Calculated properties

crystal  space group  case  theory  remark  result
ordered Mg0.25Cd0.25Zn0.5S  I-42m  aluminum atom occupying a zinc lattice site (AlZn), sublattice concentration 1/8  HSE  doubtful: it includes the strain energy of another functional's geometry  substitution energy 1.20 eV
CsK2YbP2O8  P-3m1  nitrogen atom occupying an oxygen lattice site (NO) (site 1 of 2), sublattice concentration 1/16  r²SCAN  -  lattice constant a 5.607 Å; lattice constant c 7.982 Å; mean distance from the doped site to its nearest neighbour 1.607 Å; change in volume per atom 0.836 %
Ga2S2Te(010) surface  Cc  film 13.9 angstroms in thickness  GGA-PBEsol  -  electron affinity 4.47 eV
BaOs4Sb12  Im-3  -  HSE12  -  density of states within about 0.4 eV of the Fermi level 0.584 states/eV per atom
MgMnIn4S8  R3m  antimony atom occupying a sulfur lattice site (SbS) (next to 3 In and 1 Mg), sublattice concentration 1/16  r²SCAN  not the ground state  substitution energy 3.10 eV
Ag2InBS4(100) surface  I-4  film 11.1 angstroms in thickness  HSE  -  theoretical band gap 2.25 eV
MgB2  -  (10-11)-oriented film, approx. thickness 11 Å, Al instead of the outermost Mg  HSE  -  density of states within about 0.2 eV of the Fermi level 0.179 states/eV per atom
ordered PtGe0.5Sn0.5(100) surface  Pmmn  film 11.9 angstroms in thickness  r²SCAN+rVV10  doubtful: it includes the strain energy of another functional's geometry  surface energy 1.32 J/m²